When the reaction [C2H3O2]* + Ru(tmm)(CO)3 → [C2H3O2]Ru(tmm)(CO)2* + CO (Ru(tmm)(CO)3 = tricarbonyl(trimethylenemethane)ruthenium) at a full inhibitor layer of acetic acid (bound by AcOH + OH* → C2H3O2* + H2O; 3.4 per nm²), less one molecule per cell, on amorphous SiO2 with 4.1 OH per nm² (1.45 nm² cell, gas at 10 Pa) is calculated with transition-state theory on ωB97M-V//r²SCAN+rVV10 (remark: not checked against measurements; an unconfirmed saddle; one patch of a glass that a learned potential made; the slab has a lower form; with estimated vibrations), the log10 of the net rate per site in s⁻¹ at 150 °C, ignoring competing reactions is -15.2, the log10 of the net rate per site in s⁻¹ at 250 °C, ignoring competing reactions is -12.5 and the log10 of the net rate per site in s⁻¹ at 350 °C, ignoring competing reactions is -10.7.
When the reaction [C5HF6O2]* + MoO2Cl2 → Cl* + [C5HF6O2]MoO2Cl at a full inhibitor layer of hexafluoroacetylacetone (enol) (bound by Hhfac + NH2* → C5HO2F6* + NH3; 1.7 per nm²), less one molecule per cell, on amorphous Si3N4 with surface densities of 4.3 NH2 and 4.3 NH per nm² (10 Pa gas pressure, 1.16 nm² cell) is calculated with transition-state theory on r²SCAN+rVV10 (remark: not checked against measurements; its edge-sharing tetrahedra may be unusually reactive; one patch of a glass that a learned potential made; the slab has a lower form; with estimated vibrations), the log10 of the net rate per site in s⁻¹ at 250 °C, ignoring competing reactions is -14.0, the log10 of the net rate per site in s⁻¹ at 400 °C, ignoring competing reactions is -11.0 and the log10 of the net rate per site in s⁻¹ at 550 °C, ignoring competing reactions is -9.0.
When the reaction Ru(tmm)(CO)3 → Ru(tmm)(CO)2* + CO* (Ru(tmm)(CO)3 = tricarbonyl(trimethylenemethane)ruthenium) at a full inhibitor layer of benzaldehyde (bound by benzaldehyde → C7H5O* + ½ H2; 2.5 per nm²) on bare Ru(0001) (1.57 nm² cell, gas at 10 Pa) is calculated with transition-state theory on optB88-vdW//r²SCAN+rVV10 (remark: not checked against measurements; a spectator ligand has slipped on or left its metal; from a constrained structure, not a true saddle; other bonds change too; the inhibitors move aside, over an unknown barrier; the product can fall back, so it assumes a further step that takes 1 s; the top may be a constrained point on the way into the layer; with estimated vibrations), the log10 of the net rate per site in s⁻¹ at 150 °C, ignoring competing reactions is -23.5, the log10 of the net rate per site in s⁻¹ at 250 °C, ignoring competing reactions is -19.2 and the log10 of the net rate per site in s⁻¹ at 350 °C, ignoring competing reactions is -17.6.